Relaxed structures from a DFT study of W on Si's site at the C core of the basal 30° Shockley partial in SiC (P63mc)

They can include metastable forms and reference structures, such as a clean host or a free molecule. Learned potentials proposed many of the starting structures, and made any amorphous part.

The defect in the dipole's cell (C448Si447W, net moment 2 μB), relaxed in r2SCAN:
896
Lattice="19.1785 -20.1684 -0.681 18.2296 20.1684 0.7312 0 0 12.3107" pbc="T T T"
Si 17.151 0.31 0.035
Si 20.819 -2.199 0.136
C 15.401 -0.333 0.091
Si 11.856 0.262 0.061
C 17.266 -17.957 0.189
Si 20.828 -17.332 0.19
C 20.883 -15.442 0.246
C 20.897 -5.353 0.243
Si 19.106 -4.729 0.231
C 19.054 -2.834 0.162
C 24.432 -2.799 0.187
Si 15.494 -2.222 0.196
Si 26.209 -2.137 0.198
C 15.55 -15.434 0.284
Si 19.11 -14.809 0.258
C 19.139 -12.913 0.29
C 24.498 -12.924 0.312
Si 15.584 -12.288 0.324
Si 20.923 -12.289 0.29
C 15.592 -10.404 0.325
C 20.931 -10.397 0.302
Si 17.369 -9.772 0.302
Si 22.713 -9.761 0.323
C 17.362 -7.88 0.285
C 22.706 -7.86 0.318
Si 15.583 -7.262 0.299
Si 20.918 -7.244 0.284
C 15.564 -5.377 0.273
Si 13.783 -4.759 0.311
Si 24.473 -4.695 0.279
C 13.745 -2.868 0.276
Si 10.246 -2.323 0.332
C 13.805 -12.904 0.364
Si 26.286 -12.3 0.357
C 10.257 -10.392 0.427
C 26.286 -10.397 0.383
Si 12.037 -9.776 0.376
C 12.033 -7.894 0.356
Si 10.253 -7.288 0.416
Si 26.284 -7.209 0.392
C 10.249 -5.416 0.42
C 26.28 -5.298 0.359
Si 28.07 -9.764 0.452
C 28.066 -7.852 0.478
Si 8.478 -4.789 0.491
Si 29.895 -4.697 0.544
C 8.482 -2.911 0.526
Si 8.627 0.214 0.54
C 31.673 -5.349 0.596
C 29.939 -2.8 0.603
Si 4.995 -2.225 0.643
C 3.216 -2.846 0.661
Si 31.752 -2.191 0.689
C 5.068 -0.33 0.738
C 31.879 -0.297 0.835
Si 3.32 0.311 0.769
Si 35.418 0.321 0.835
C 8.734 2.055 0.848
Si 30.142 0.345 0.91
C 3.416 2.202 0.865
Si 7.003 2.784 0.9
C 30.202 2.243 1.025
Si 33.737 2.845 0.96
C 7.082 4.686 0.992
Si 5.297 5.341 0.96
Si 28.48 2.971 1.142
Si 10.704 5.32 1.118
Si 32.016 5.374 1.069
C 10.697 7.233 1.116
C 28.491 4.827 1.163
Si 26.71 5.42 1.242
C 26.709 7.297 1.232
Si 12.478 7.862 1.208
Si 28.488 7.904 1.173
C 12.468 9.76 1.219
Si 24.927 10.398 1.227
C 24.928 12.279 1.222
Si 12.473 12.925 1.249
C 25 2.252 1.317
C 12.505 4.689 1.27
C 23.184 4.753 1.324
Si 16.081 5.35 1.335
Si 21.406 5.373 1.346
C 16.055 7.247 1.289
C 21.385 7.265 1.312
Si 17.83 7.877 1.308
Si 23.155 7.896 1.286
C 17.819 9.766 1.294
C 23.15 9.776 1.266
Si 14.251 10.393 1.264
Si 19.597 10.399 1.293
C 14.254 12.294 1.283
C 19.603 12.292 1.299
Si 17.827 12.915 1.308
Si 23.158 12.906 1.268
C 17.852 14.805 1.338
C 23.172 14.788 1.298
Si 16.08 15.439 1.337
Si 21.408 15.429 1.334
Si 25.075 0.353 1.438
C 14.371 2.187 1.423
C 19.712 2.215 1.432
Si 12.563 2.79 1.371
Si 17.925 2.837 1.432
Si 23.226 2.865 1.374
C 17.869 4.726 1.364
C 16.13 17.334 1.398
Si 17.92 17.964 1.414
C 23.344 -0.297 1.529
Si 19.81 0.32 1.539
C 17.999 19.859 1.491
C 18.063 -0.322 1.579
Si 14.461 0.294 1.604
C 19.926 -17.959 1.716
Si 18.163 -17.329 1.736
C 16.396 -2.848 1.735
C 21.731 -2.822 1.697
Si 18.152 -2.211 1.689
Si 23.502 -2.181 1.691
C 12.672 -0.365 1.696
C 18.212 -15.439 1.791
Si 16.444 -14.805 1.823
Si 21.788 -14.814 1.795
C 21.816 -12.915 1.827
Si 18.25 -12.29 1.834
Si 23.603 -12.291 1.849
C 18.259 -10.402 1.839
Si 20.038 -9.767 1.838
C 14.695 -7.882 1.847
C 20.031 -7.872 1.825
Si 18.248 -7.253 1.817
C 18.226 -5.365 1.782
C 23.582 -5.334 1.82
Si 16.442 -4.741 1.794
Si 21.782 -4.717 1.777
C 27.207 -2.72 1.817
Si 12.832 -2.243 1.806
C 16.47 -12.913 1.854
Si 12.923 -12.276 1.914
C 12.928 -10.398 1.906
C 23.609 -10.394 1.868
Si 14.702 -9.772 1.867
Si 25.392 -9.757 1.914
C 25.387 -7.845 1.921
Si 12.914 -7.268 1.883
Si 23.597 -7.229 1.861
C 12.895 -5.382 1.867
Si 11.114 -4.761 1.942
Si 27.191 -4.653 1.904
C 11.067 -2.835 1.946
Si 9.364 -9.776 1.974
C 9.362 -7.9 1.961
Si 7.589 -7.278 2.021
Si 28.965 -7.221 2.035
C 7.597 -5.402 2.042
C 28.975 -5.316 2.051
Si 5.836 -4.753 2.101
Si 7.661 -2.267 2.11
Si 29.051 -2.159 2.144
Si 32.581 -4.721 2.159
C 5.872 -2.86 2.158
C 32.631 -2.824 2.227
Si 2.345 -2.21 2.211
C 7.819 -0.377 2.18
Si 34.43 -2.201 2.264
C 2.416 -0.314 2.287
Si 0.663 0.318 2.312
Si 6.019 0.285 2.267
Si 27.636 0.551 2.348
C 34.519 -0.306 2.363
Si 32.761 0.33 2.4
C 6.113 2.174 2.433
Si 4.333 2.82 2.423
C 29.274 -0.293 2.454
C 32.843 2.22 2.494
W 9.828 2.674 2.528
C 4.389 4.714 2.484
Si 31.091 2.861 2.565
C 9.793 4.746 2.636
C 31.124 4.75 2.614
Si 7.987 5.331 2.559
C 8 7.24 2.583
C 27.62 2.369 2.706
Si 29.37 5.418 2.694
C 29.376 7.295 2.703
Si 9.794 7.854 2.653
C 9.787 9.76 2.681
Si 11.57 10.396 2.748
Si 25.853 2.918 2.826
C 25.828 4.791 2.799
Si 13.401 5.334 2.811
Si 24.055 5.397 2.847
C 13.377 7.236 2.766
C 24.044 7.282 2.822
Si 15.157 7.868 2.816
Si 20.495 7.884 2.849
Si 25.818 7.903 2.778
C 15.146 9.761 2.81
C 20.486 9.77 2.831
C 25.816 9.777 2.758
Si 16.927 10.395 2.831
Si 22.262 10.401 2.81
C 11.569 12.304 2.773
C 16.932 12.292 2.842
C 22.267 12.289 2.81
Si 15.153 12.917 2.831
Si 20.495 12.914 2.838
C 22.36 2.23 2.933
C 15.196 4.713 2.876
C 20.53 4.736 2.897
Si 18.749 5.361 2.895
C 18.723 7.255 2.854
C 15.178 14.809 2.861
C 20.515 14.801 2.868
Si 18.748 15.436 2.886
C 18.793 17.329 2.942
C 26.055 -0.246 2.991
Si 22.448 0.335 3.049
C 11.768 2.092 2.952
C 17.049 2.205 2.982
Si 15.254 2.823 2.962
Si 20.581 2.848 2.957
C 15.409 -0.336 3.139
C 20.702 -0.311 3.097
Si 17.156 0.309 3.094
C 19.052 -2.834 3.242
Si 20.816 -2.199 3.216
C 17.266 -17.957 3.266
Si 20.83 -17.333 3.267
C 20.884 -15.442 3.324
Si 19.11 -14.809 3.335
C 15.565 -5.378 3.348
C 20.896 -5.353 3.323
Si 19.105 -4.729 3.31
C 13.746 -2.872 3.335
C 24.449 -2.786 3.263
Si 15.494 -2.225 3.262
Si 26.237 -2.117 3.281
Si 11.842 0.228 3.318
C 15.551 -15.434 3.361
C 13.806 -12.904 3.441
C 19.139 -12.914 3.367
C 24.496 -12.92 3.391
Si 15.584 -12.288 3.4
Si 20.923 -12.289 3.368
Si 26.286 -12.3 3.438
C 15.592 -10.404 3.399
C 20.931 -10.398 3.38
Si 17.369 -9.772 3.379
Si 22.713 -9.762 3.401
C 12.034 -7.894 3.434
C 17.363 -7.88 3.361
C 22.705 -7.861 3.396
Si 15.584 -7.263 3.377
Si 20.918 -7.244 3.363
C 26.282 -5.298 3.435
Si 13.785 -4.761 3.385
Si 24.479 -4.689 3.356
C 10.257 -10.39 3.505
C 26.286 -10.398 3.463
Si 12.037 -9.775 3.452
Si 28.071 -9.764 3.53
Si 10.253 -7.289 3.485
Si 26.285 -7.209 3.469
C 10.249 -5.418 3.491
C 28.067 -7.852 3.555
Si 8.477 -4.793 3.581
Si 29.893 -4.699 3.626
C 8.476 -2.918 3.641
Si 10.234 -2.319 3.594
C 31.672 -5.349 3.675
C 3.218 -2.845 3.733
C 29.935 -2.802 3.693
Si 4.997 -2.224 3.713
Si 31.747 -2.186 3.773
C 5.079 -0.329 3.784
Si 8.589 0.238 3.829
Si 3.324 0.311 3.828
C 31.859 -0.293 3.931
Si 35.42 0.321 3.912
C 3.42 2.201 3.942
Si 30.101 0.353 4.005
Si 7.01 2.811 4.02
Si 33.737 2.846 4.037
Si 5.293 5.347 4.042
C 8.779 2.128 4.138
C 30.204 2.241 4.109
C 7.076 4.701 4.074
Si 32.017 5.374 4.146
C 10.229 -0.504 4.157
Si 28.474 2.928 4.229
C 28.486 4.803 4.245
Si 10.712 5.321 4.214
C 10.698 7.231 4.21
C 12.514 4.695 4.346
Si 26.713 5.415 4.32
C 26.71 7.294 4.31
Si 12.479 7.862 4.29
Si 28.487 7.906 4.25
C 12.468 9.76 4.297
C 23.15 9.776 4.343
Si 14.251 10.394 4.342
Si 24.927 10.399 4.304
C 24.929 12.28 4.298
Si 12.472 12.925 4.327
Si 23.158 12.907 4.344
C 25 2.262 4.391
Si 23.226 2.866 4.449
C 17.869 4.725 4.443
C 23.184 4.754 4.402
Si 16.081 5.349 4.414
Si 21.407 5.373 4.423
C 16.054 7.246 4.367
C 21.385 7.265 4.389
Si 17.83 7.876 4.386
Si 23.155 7.896 4.363
C 17.819 9.766 4.372
Si 19.597 10.399 4.371
C 14.254 12.294 4.36
C 19.603 12.292 4.377
Si 17.828 12.915 4.386
C 17.852 14.805 4.416
C 23.173 14.79 4.37
Si 16.08 15.439 4.415
Si 21.409 15.43 4.409
Si 25.114 0.37 4.499
C 14.397 2.19 4.522
C 19.71 2.215 4.512
Si 12.592 2.798 4.466
Si 17.924 2.835 4.513
C 16.131 17.334 4.475
Si 17.92 17.963 4.492
C 23.364 -0.289 4.589
Si 19.801 0.319 4.619
C 18 19.859 4.57
C 18.046 -0.321 4.662
Si 14.553 0.293 4.678
C 19.928 -17.961 4.793
Si 18.163 -17.33 4.813
C 16.385 -2.844 4.815
C 21.735 -2.82 4.772
Si 18.145 -2.21 4.768
Si 23.507 -2.173 4.763
C 12.868 -0.386 4.774
C 18.213 -15.44 4.869
Si 16.444 -14.805 4.901
Si 21.785 -14.811 4.874
C 16.469 -12.912 4.932
C 21.815 -12.913 4.905
Si 18.25 -12.29 4.911
Si 23.604 -12.292 4.929
C 18.259 -10.402 4.917
C 23.609 -10.395 4.947
Si 14.707 -9.778 4.944
Si 20.038 -9.768 4.916
C 14.706 -7.895 4.925
C 20.029 -7.872 4.903
Si 18.246 -7.253 4.895
Si 23.597 -7.229 4.938
C 12.929 -5.421 4.946
C 18.223 -5.364 4.86
C 23.583 -5.334 4.894
Si 16.438 -4.739 4.873
Si 21.784 -4.716 4.853
C 27.198 -2.73 4.898
Si 12.883 -2.272 4.89
Si 12.924 -12.275 4.99
C 12.929 -10.397 4.984
Si 25.393 -9.757 4.993
C 9.365 -7.892 5.04
C 25.388 -7.845 4.998
Si 12.931 -7.288 4.961
Si 11.155 -4.84 5.017
Si 27.188 -4.656 4.983
C 11.171 -3.01 5.019
Si 9.366 -9.772 5.053
Si 7.588 -7.28 5.099
Si 28.965 -7.223 5.113
C 7.59 -5.407 5.122
C 28.973 -5.32 5.13
Si 5.827 -4.759 5.18
Si 32.582 -4.722 5.236
C 5.841 -2.873 5.237
Si 7.6 -2.259 5.194
Si 29.022 -2.147 5.223
C 32.636 -2.827 5.302
Si 2.351 -2.21 5.289
Si 34.432 -2.201 5.341
C 7.611 -0.366 5.289
C 2.434 -0.314 5.363
C 34.525 -0.306 5.437
Si 0.671 0.317 5.388
Si 5.924 0.3 5.36
C 29.161 -0.262 5.515
Si 32.772 0.331 5.469
C 6.087 2.187 5.522
Si 4.322 2.831 5.506
C 32.846 2.221 5.571
Si 31.095 2.864 5.639
C 4.383 4.721 5.563
Si 8.003 5.313 5.635
Si 9.818 2.753 5.705
C 9.802 4.661 5.709
C 31.126 4.752 5.691
C 8.009 7.226 5.661
Si 9.795 7.858 5.735
C 27.591 2.373 5.779
Si 29.371 5.421 5.763
C 13.379 7.235 5.847
C 29.377 7.297 5.778
C 9.787 9.762 5.76
C 25.817 9.778 5.835
Si 11.57 10.397 5.826
C 10.249 -0.513 5.896
Si 25.838 2.929 5.901
C 25.823 4.798 5.878
Si 13.402 5.333 5.893
Si 24.052 5.401 5.924
C 18.723 7.256 5.932
C 24.043 7.284 5.9
Si 15.158 7.868 5.894
Si 20.496 7.885 5.926
Si 25.818 7.904 5.854
C 15.145 9.761 5.887
C 20.487 9.771 5.908
Si 16.927 10.395 5.909
Si 22.263 10.402 5.887
C 11.569 12.303 5.851
C 16.932 12.292 5.92
C 22.268 12.291 5.887
Si 15.153 12.916 5.909
Si 20.496 12.915 5.916
C 15.178 14.808 5.939
C 20.517 14.802 5.945
C 25.948 -0.284 6.047
C 11.654 2.154 5.974
C 22.363 2.23 6.01
Si 20.583 2.847 6.035
C 15.198 4.715 5.96
C 20.531 4.736 5.975
Si 18.75 5.361 5.973
Si 18.749 15.436 5.963
C 18.796 17.331 6.02
Si 22.46 0.335 6.117
Si 27.59 0.555 6.142
C 17.052 2.206 6.07
Si 15.258 2.825 6.051
C 20.71 -0.311 6.17
Si 11.876 0.261 6.212
Si 17.154 0.311 6.196
C 17.265 -17.957 6.343
Si 20.827 -17.333 6.346
C 19.054 -2.834 6.317
C 24.432 -2.799 6.342
Si 20.819 -2.199 6.291
C 15.406 -0.333 6.255
C 15.55 -15.434 6.439
C 20.883 -15.442 6.402
Si 19.11 -14.809 6.413
C 19.139 -12.913 6.445
Si 20.923 -12.289 6.446
C 17.363 -7.88 6.44
Si 20.918 -7.244 6.44
C 15.565 -5.378 6.429
C 20.897 -5.353 6.399
Si 19.106 -4.729 6.387
Si 24.473 -4.695 6.434
C 13.748 -2.87 6.439
Si 15.496 -2.222 6.355
Si 26.209 -2.136 6.353
C 13.805 -12.904 6.519
C 24.501 -12.926 6.468
Si 15.584 -12.288 6.48
C 15.592 -10.404 6.48
C 20.931 -10.398 6.458
C 26.287 -10.402 6.54
Si 12.037 -9.776 6.531
Si 17.369 -9.772 6.457
Si 22.713 -9.762 6.479
C 12.034 -7.894 6.512
C 22.706 -7.86 6.473
Si 15.583 -7.262 6.455
Si 26.284 -7.209 6.548
C 26.28 -5.298 6.515
Si 13.785 -4.76 6.47
Si 10.251 -2.319 6.489
C 10.257 -10.392 6.582
Si 28.07 -9.764 6.608
C 28.066 -7.853 6.634
Si 10.253 -7.288 6.572
C 10.25 -5.416 6.575
Si 8.479 -4.788 6.648
Si 29.895 -4.697 6.699
C 8.488 -2.91 6.685
Si 8.668 0.249 6.736
C 31.673 -5.349 6.752
C 3.217 -2.846 6.816
C 29.939 -2.8 6.759
Si 4.995 -2.224 6.799
Si 31.752 -2.191 6.844
C 5.068 -0.33 6.894
Si 3.319 0.311 6.925
C 31.879 -0.296 6.99
Si 35.417 0.321 6.989
C 3.416 2.201 7.023
Si 30.142 0.345 7.065
C 8.85 2.115 7.143
Si 7.048 2.787 7.085
Si 33.736 2.845 7.115
C 7.089 4.685 7.148
Si 5.301 5.338 7.117
C 30.201 2.242 7.18
Si 32.016 5.374 7.224
Si 7.111 7.862 7.195
Si 28.48 2.971 7.297
C 28.49 4.827 7.319
Si 10.702 5.303 7.285
C 10.692 7.217 7.283
Si 28.488 7.904 7.328
C 12.502 4.687 7.425
Si 26.71 5.42 7.397
C 16.056 7.248 7.445
C 26.709 7.297 7.388
Si 12.475 7.857 7.367
Si 23.155 7.896 7.441
C 12.465 9.757 7.375
C 17.819 9.766 7.45
C 23.15 9.776 7.421
Si 14.25 10.392 7.42
Si 19.598 10.399 7.449
Si 24.927 10.398 7.382
C 14.253 12.293 7.438
C 24.928 12.279 7.376
Si 12.472 12.925 7.405
Si 23.158 12.907 7.423
C 25 2.252 7.472
Si 12.534 2.788 7.527
Si 23.226 2.865 7.53
C 17.871 4.727 7.522
C 23.184 4.753 7.48
Si 16.083 5.352 7.493
Si 21.407 5.373 7.502
C 21.385 7.265 7.467
Si 17.831 7.877 7.464
C 19.603 12.292 7.454
Si 17.827 12.915 7.463
C 17.851 14.805 7.493
C 23.172 14.789 7.452
Si 16.08 15.439 7.493
Si 21.408 15.429 7.489
Si 25.075 0.353 7.594
C 14.35 2.19 7.591
C 19.714 2.216 7.59
Si 17.928 2.838 7.593
C 16.13 17.334 7.553
Si 17.919 17.963 7.569
C 17.998 19.859 7.646
C 18.065 -0.322 7.738
C 23.344 -0.297 7.684
Si 19.812 0.32 7.696
Si 18.153 -2.211 7.846
Si 23.502 -2.181 7.846
Si 14.458 0.298 7.765
C 19.922 -17.96 7.869
Si 18.16 -17.329 7.891
C 18.212 -15.439 7.946
Si 21.789 -14.815 7.95
C 18.227 -5.365 7.938
Si 21.783 -4.718 7.932
C 16.397 -2.848 7.893
C 21.731 -2.822 7.853
C 12.667 -0.353 7.858
Si 16.444 -14.805 7.978
C 16.469 -12.913 8.009
C 21.817 -12.916 7.982
Si 18.25 -12.29 7.989
Si 23.605 -12.293 8.005
C 18.259 -10.402 7.995
C 23.609 -10.396 8.024
Si 14.702 -9.772 8.022
Si 20.038 -9.768 7.993
C 14.695 -7.882 8.003
C 20.031 -7.872 7.98
Si 12.914 -7.268 8.039
Si 18.248 -7.253 7.973
Si 23.597 -7.229 8.017
C 12.895 -5.382 8.024
C 23.582 -5.334 7.976
Si 16.443 -4.74 7.951
C 27.207 -2.72 7.972
Si 12.831 -2.236 7.967
Si 12.923 -12.276 8.069
C 12.928 -10.399 8.061
Si 9.364 -9.776 8.13
Si 25.393 -9.759 8.069
C 9.362 -7.901 8.116
C 25.387 -7.846 8.076
Si 11.114 -4.761 8.097
Si 27.191 -4.653 8.059
C 11.069 -2.834 8.103
Si 7.589 -7.279 8.175
Si 28.965 -7.221 8.19
C 7.597 -5.404 8.196
C 28.975 -5.316 8.207
Si 5.837 -4.753 8.256
Si 32.581 -4.721 8.315
C 5.874 -2.859 8.312
Si 7.663 -2.263 8.264
Si 29.051 -2.158 8.299
C 7.822 -0.371 8.334
C 32.631 -2.824 8.382
Si 2.343 -2.21 8.366
Si 34.43 -2.201 8.42
C 2.412 -0.315 8.44
Si 6.019 0.284 8.421
C 34.518 -0.306 8.518
Si 0.661 0.318 8.466
Si 27.636 0.551 8.503
C 29.274 -0.293 8.61
Si 32.76 0.33 8.556
C 6.117 2.172 8.587
C 32.843 2.22 8.649
Si 4.335 2.818 8.576
C 4.391 4.712 8.639
Si 31.091 2.861 8.721
Si 8 5.309 8.713
C 8.008 7.223 8.74
Si 9.781 2.727 8.765
C 9.792 4.647 8.782
C 31.124 4.75 8.769
Si 29.37 5.418 8.85
Si 9.793 7.853 8.81
C 9.786 9.758 8.837
C 27.621 2.369 8.861
C 13.378 7.233 8.922
C 29.376 7.295 8.859
Si 25.818 7.903 8.933
C 25.816 9.776 8.914
Si 11.569 10.395 8.904
C 11.569 12.303 8.929
Si 25.853 2.918 8.981
C 15.195 4.715 9.032
C 25.828 4.791 8.954
Si 13.399 5.331 8.965
Si 24.056 5.397 9.002
C 18.724 7.256 9.01
C 24.044 7.282 8.978
Si 15.157 7.868 8.971
Si 20.496 7.885 9.004
C 15.145 9.761 8.965
C 20.487 9.77 8.986
Si 16.926 10.395 8.986
Si 22.263 10.402 8.965
C 16.932 12.292 8.998
C 22.267 12.289 8.965
Si 15.153 12.916 8.987
Si 20.495 12.914 8.993
C 15.177 14.808 9.017
C 20.515 14.8 9.022
Si 18.747 15.435 9.041
C 26.056 -0.246 9.147
C 11.609 2.137 9.066
C 17.043 2.206 9.14
C 22.361 2.23 9.089
Si 15.243 2.825 9.118
Si 20.583 2.848 9.113
C 20.531 4.736 9.053
Si 18.75 5.362 9.051
C 18.791 17.329 9.097
Si 22.449 0.335 9.205
C 15.406 -0.335 9.296
C 20.703 -0.312 9.252
Si 17.153 0.31 9.252
C 17.266 -17.957 9.421
Si 20.826 -17.333 9.419
C 19.053 -2.835 9.398
C 24.449 -2.786 9.418
Si 15.494 -2.223 9.419
Si 20.817 -2.199 9.372
Si 26.237 -2.117 9.437
C 15.551 -15.434 9.517
C 20.883 -15.442 9.478
Si 19.11 -14.809 9.49
C 19.139 -12.913 9.522
C 24.498 -12.923 9.546
Si 20.923 -12.289 9.522
C 20.931 -10.398 9.535
Si 17.369 -9.772 9.534
C 17.362 -7.88 9.516
Si 15.583 -7.262 9.532
Si 20.918 -7.244 9.518
C 15.564 -5.377 9.503
C 20.897 -5.354 9.478
Si 13.784 -4.759 9.541
Si 19.106 -4.729 9.465
Si 24.479 -4.689 9.511
C 13.744 -2.867 9.492
Si 11.793 0.254 9.457
C 13.806 -12.904 9.597
Si 15.584 -12.288 9.556
C 15.592 -10.404 9.555
C 26.287 -10.401 9.617
Si 12.037 -9.776 9.607
Si 22.713 -9.763 9.556
C 12.033 -7.895 9.589
C 22.705 -7.862 9.551
Si 10.253 -7.29 9.64
Si 26.284 -7.209 9.624
C 10.248 -5.419 9.645
C 26.282 -5.298 9.59
C 10.257 -10.39 9.66
Si 28.069 -9.764 9.684
C 28.066 -7.852 9.71
Si 8.476 -4.796 9.734
Si 10.228 -2.321 9.748
C 31.672 -5.349 9.83
Si 29.893 -4.699 9.781
C 8.474 -2.925 9.791
C 29.935 -2.802 9.849
C 3.215 -2.847 9.887
Si 4.993 -2.225 9.866
Si 31.747 -2.186 9.929
C 5.069 -0.331 9.932
Si 3.319 0.311 9.979
Si 8.588 0.254 9.976
C 31.859 -0.293 10.087
Si 35.42 0.321 10.068
C 3.412 2.201 10.09
Si 30.102 0.353 10.16
C 8.801 2.133 10.205
Si 7.025 2.8 10.163
Si 33.737 2.846 10.192
C 7.079 4.694 10.227
Si 5.296 5.343 10.195
C 10.215 -0.511 10.308
C 30.204 2.241 10.264
Si 32.017 5.374 10.301
Si 7.11 7.862 10.273
Si 28.475 2.928 10.384
C 28.486 4.803 10.4
Si 10.698 5.299 10.356
C 10.691 7.214 10.357
Si 12.474 7.855 10.443
Si 28.487 7.906 10.406
C 25 2.262 10.546
C 12.503 4.691 10.496
Si 26.713 5.415 10.475
C 16.055 7.247 10.522
C 21.385 7.265 10.545
C 26.71 7.294 10.465
Si 17.83 7.877 10.541
Si 23.155 7.897 10.518
C 12.465 9.755 10.452
C 17.819 9.766 10.527
C 23.15 9.776 10.499
Si 14.249 10.391 10.497
Si 19.597 10.399 10.526
Si 24.927 10.399 10.459
C 14.253 12.292 10.516
C 19.603 12.292 10.532
C 24.929 12.28 10.453
Si 12.472 12.925 10.482
Si 17.827 12.915 10.541
Si 23.158 12.907 10.498
C 23.172 14.789 10.524
Si 12.534 2.799 10.599
Si 23.227 2.866 10.605
C 17.869 4.726 10.598
C 23.184 4.754 10.557
Si 16.081 5.35 10.568
Si 21.407 5.374 10.579
C 17.852 14.805 10.571
Si 16.08 15.438 10.571
Si 21.408 15.429 10.564
C 16.131 17.334 10.631
Si 17.92 17.963 10.647
C 23.365 -0.289 10.745
Si 25.114 0.37 10.654
C 14.357 2.192 10.662
C 19.71 2.215 10.666
Si 17.924 2.836 10.666
C 17.999 19.858 10.725
C 18.046 -0.321 10.816
Si 14.536 0.297 10.827
Si 19.801 0.319 10.773
C 19.928 -17.96 10.948
C 21.736 -2.82 10.928
Si 18.146 -2.21 10.923
Si 23.507 -2.174 10.919
C 12.843 -0.364 10.917
Si 18.163 -17.33 10.969
C 18.213 -15.44 11.024
Si 21.784 -14.81 11.028
C 18.223 -5.365 11.015
C 23.583 -5.334 11.05
Si 16.438 -4.739 11.028
Si 21.785 -4.716 11.008
C 16.386 -2.844 10.969
Si 12.873 -2.261 11.04
Si 16.444 -14.805 11.056
C 16.469 -12.912 11.087
C 21.814 -12.913 11.06
Si 12.924 -12.275 11.146
Si 18.25 -12.29 11.067
Si 23.603 -12.292 11.082
C 12.929 -10.397 11.139
C 18.259 -10.402 11.072
C 23.609 -10.395 11.102
Si 14.707 -9.778 11.1
Si 20.038 -9.768 11.071
Si 25.392 -9.756 11.146
C 14.706 -7.895 11.08
C 20.029 -7.872 11.058
Si 12.93 -7.288 11.116
Si 18.246 -7.253 11.05
Si 23.597 -7.229 11.092
C 12.928 -5.421 11.1
Si 27.188 -4.656 11.138
C 27.198 -2.73 11.053
Si 9.366 -9.772 11.208
C 9.365 -7.893 11.195
C 25.388 -7.845 11.153
Si 11.154 -4.84 11.171
C 11.167 -3.011 11.172
Si 7.588 -7.28 11.254
Si 28.965 -7.223 11.268
C 7.588 -5.408 11.276
C 28.973 -5.32 11.285
Si 5.825 -4.762 11.334
Si 7.593 -2.267 11.337
Si 32.582 -4.722 11.391
C 5.835 -2.878 11.39
Si 2.351 -2.21 11.444
Si 29.022 -2.147 11.378
C 7.592 -0.385 11.412
C 32.636 -2.827 11.457
Si 34.432 -2.201 11.496
C 2.433 -0.314 11.518
Si 0.67 0.317 11.544
Si 5.914 0.296 11.505
C 34.525 -0.306 11.593
Si 32.772 0.331 11.625
Si 4.312 2.831 11.649
C 29.161 -0.262 11.67
C 6.066 2.184 11.65
C 32.847 2.221 11.727
C 4.381 4.721 11.716
Si 9.77 2.735 11.806
Si 31.095 2.864 11.795
C 31.126 4.752 11.846
Si 7.998 5.312 11.791
C 8.008 7.226 11.818
C 27.592 2.373 11.934
C 9.791 4.653 11.859
Si 29.371 5.421 11.919
C 29.377 7.296 11.933
Si 9.793 7.858 11.884
C 9.786 9.762 11.912
C 10.233 -0.521 12.045
C 25.823 4.798 12.034
Si 13.399 5.329 12.044
C 13.378 7.232 11.998
Si 15.157 7.867 12.048
Si 25.818 7.904 12.01
C 15.145 9.76 12.043
C 25.816 9.778 11.991
Si 11.57 10.396 11.981
Si 22.263 10.402 12.043
C 11.569 12.303 12.006
C 22.268 12.291 12.043
C 11.624 2.156 12.141
Si 25.838 2.929 12.056
C 15.195 4.714 12.11
C 20.531 4.736 12.13
Si 18.75 5.361 12.128
Si 24.052 5.401 12.08
C 18.723 7.256 12.087
C 24.043 7.284 12.055
Si 20.496 7.885 12.082
C 20.487 9.771 12.064
Si 16.926 10.395 12.064
C 16.932 12.291 12.075
Si 15.153 12.916 12.064
Si 20.496 12.915 12.071
C 15.178 14.808 12.094
C 20.517 14.801 12.1
Si 18.749 15.436 12.119
C 25.948 -0.285 12.203
C 17.047 2.205 12.216
C 22.364 2.23 12.165
Si 15.251 2.823 12.19
Si 20.583 2.847 12.189
C 18.795 17.331 12.175
C 20.71 -0.312 12.325
Si 22.46 0.335 12.272
Si 27.59 0.555 12.297
